{"compound": "ordered Hg0.5Zn0.5Se", "space_group": "P3m1", "system": "biaxial ε_∥ = -0.5%, (0001) plane", "method": "r2SCAN", "volume [Å³ per atom]": 25.9}
{"compound": "BBe2F2O3Rb", "space_group": "R32", "system": "biaxial ε_∥ = -1.2%, (0001) plane", "method": "PET-OMat-S+D3(BJ) (machine-learned potential)", "energy relative to the unstrained cell [meV/atom]": 2.949, "mean in-plane stress, positive in tension [GPa]": -3.129}
{"compound": "ordered Hg0.5Zn0.5S0.75Te0.25", "space_group": "P3m1", "method": "Stillinger-Weber (force field)", "remark": "without LO-TO splitting", "top optical phonon [cm⁻¹]": 444}
{"compound": "B2NP", "space_group": "P-4m2", "system": "67% unlike-species pairs, Pm ordering", "method": "PET-OMat-S (machine-learned potential)", "volume [Å³ per atom]": 8.8}
{"compound": "NbSi4Ta2Zr", "space_group": "Pmmm", "method": "PBEsol", "volume [Å³ per atom]": 15.9}
{"compound": "NbWSi2", "space_group": "Pmmm", "system": "at 3 GPa", "method": "r2SCAN+rVV10", "density of states within about 0.2 eV of the Fermi level [states/eV per atom]": 0.519, "mean Fermi velocity [10⁵ m/s]": 6.909}
{"compound": "Sc3AlN4", "space_group": "Cmmm", "system": "+1% uniaxial strain along [001]", "method": "LDA", "lattice constant a [Å]": 6.122, "lattice constant b [Å]": 8.706, "lattice constant c [Å]": 3.106, "density [g/cm³]": 4.371, "mean distance to the nearest neighbour [Å]": 2.154, "shortest distance from Sc to its first shell of neighbours [Å]": 2.178}
{"compound": "PbSSeSn", "space_group": "Pmm2", "method": "LDA", "energy of formation [eV per atom]": -0.48}
{"compound": "Al3Mg", "space_group": "Cmmm", "system": "biaxial ε_∥ = +1.5%, (001) plane", "method": "PBE+D4", "density of states within about 0.2 eV of the Fermi level [states/eV per atom]": 0.374, "mean in-plane stress, positive in tension [GPa]": 1.482}
{"compound": "ordered NaCl0.8Br0.2", "space_group": "R-3m", "system": "biaxial ε_∥ = +2.4%, (11-20) plane", "method": "PET-OMat-S (machine-learned potential)", "energy relative to the unstrained cell [meV/atom]": 3.544, "mean in-plane stress, positive in tension [GPa]": 0.959}
{"compound": "FeMnSe2", "space_group": "P-3m1", "system": "ε_[0001] = -1.6%, uniaxial", "method": "optB88-vdW", "mean Fermi velocity [10⁵ m/s]": 2.861, "largest spin moment on one atom [μB]": 3.752}
{"compound": "CoGa5Ti", "space_group": "P4/mmm", "system": "ε_[001] = -2%, uniaxial", "method": "PBE", "density of states within about 0.2 eV of the Fermi level [states/eV per atom]": 0.439, "energy relative to the unstrained cell [meV/atom]": 3.087, "uniaxial stress, positive in tension [GPa]": -2.819}
{"compound": "ordered Co2Hf0.5Zr0.5Si2", "space_group": "Cmmm", "system": "ε_[010] = +1.5%, uniaxial", "method": "PBE", "volume [Å³ per atom]": 13.5}
{"compound": "C5WZr4", "space_group": "R-3m", "system": "biaxial ε_∥ = +2%, (0001) plane", "method": "PET-OMAD-S (machine-learned potential)", "energy relative to the unstrained cell [meV/atom]": 13.57, "mean in-plane stress, positive in tension [GPa]": 8.819}
{"compound": "trigonal Te", "space_group": "P3121", "system": "+1% uniaxial strain along [1-100]", "method": "PBE+D3", "lowest optical phonon at the zone centre (negative if imaginary) [cm⁻¹]": 88.23}
{"compound": "CuLiS", "space_group": "P6_3/mmc", "system": "biaxial ε_∥ = +2%, (0001) plane", "method": "PBEsol", "calculated band gap [eV]": 0.59, "lab value": "CuLiS (phase not stated): optical gap = 2.0 eV (indirect transition assumed, sputtered film, optical transmission and reflection)"}
{"compound": "CoLiO4P", "space_group": "I-4", "method": "revPBE", "remark": "doubtful: it includes the strain energy of another functional's geometry", "energy of formation [eV per atom]": -1.78}
{"compound": "Fe2MnNi9", "space_group": "P-3m1", "method": "MEAM (force field)", "remark": "without LO-TO splitting", "top optical phonon [cm⁻¹]": 309}
{"compound": "ordered Sn0.5Ge0.5S", "system": "2D sheet, in the SnGeSe2 lattice", "method": "HSE06@PBE", "ionization potential [eV]": 5.66}
{"compound": "Al3As2P", "space_group": "I-4m2", "system": "ε_[100] = +0.75%, uniaxial", "method": "HSE06@PBE", "calculated band gap [eV]": 2.06}
{"compound": "ordered In0.1Ga0.1Al0.8Sb", "space_group": "Cm", "method": "PET-MAD-S 1.6 (machine-learned potential)", "remark": "without LO-TO splitting", "top optical phonon [cm⁻¹]": 325}
{"compound": "Sn2Ge3Se2Te3", "space_group": "Cm", "system": "-1.5% biaxial strain in the (001) plane", "method": "PBEsol", "energy relative to the unstrained cell [meV/atom]": 3.493, "mean in-plane stress, positive in tension [GPa]": -1.340}
{"compound": "O3SnZr", "space_group": "P4mm", "method": "PBEsol", "energy of formation [eV per atom]": -2.47}
{"compound": "ordered In0.5Ga0.5Sb0.25As0.75", "space_group": "Pm", "method": "PET-OMat-S (machine-learned potential)", "remark": "without LO-TO splitting", "top optical phonon [cm⁻¹]": 237}
{"compound": "O5SbTa", "space_group": "I4mm", "method": "r2SCAN", "calculated smallest direct gap [eV]": 2.683}
{"compound": "Pb2ZrTiO6", "space_group": "P4/mmm", "method": "PBE", "volume [Å³ per atom]": 13.6}
{"compound": "Nb3O8V", "space_group": "Cmmm", "method": "HSE06", "calculated band gap [eV]": 0.00}
{"compound": "ordered W0.5Mo0.5S1.5Se0.5", "space_group": "P3m1", "method": "GFN1-xTB (tight binding)", "calculated smallest direct gap [eV]": 1.595}
{"compound": "GaInO4Zn", "space_group": "R3m", "system": "-3.6% [0001] uniaxial strain, lateral dimensions fixed", "method": "PBEsol", "remark": "doubtful: the differences between the cells may be largely numerical noise or rounding", "hole mass (harmonic mean over directions) [m_e]": 1.081}
{"compound": "PtS4Zr", "system": "2D sheet, in the HfZrS4 lattice", "method": "PBEsol", "remark": "doubtful", "hole mass (harmonic mean over directions) [m_e]": 0.666}
{"compound": "Ge5Si", "space_group": "I-4m2", "system": "pressurized to 4.5 GPa", "method": "PBEsol", "lowest optical phonon at the zone centre (negative if imaginary) [cm⁻¹]": 64.81}
{"compound": "AuInSn", "space_group": "Cm", "system": "biaxial ε_∥ = +3%, (001) plane", "method": "MACE-MPA-0 (machine-learned potential)", "volume [Å³ per atom]": 26.2}